| formula | space group | theory | remark | density of states within about 0.2 eV of the Fermi energy [states/eV per atom] | avg. Fermi velocity v_F [10⁵ m/s] | spin polarisation in the vicinity of the Fermi level [%] | largest atomic spin magnetic moment [μ_B] | measured |
|---|---|---|---|---|---|---|---|---|
| CoFe | P-3m1, trigonal | TASK | not the ground state | 0.850 | 3.049 | -72.77 | 2.870 | CoFe (ordered CsCl type, Pm-3m): ordered moment = 3.05 μB (for Fe, approximate) |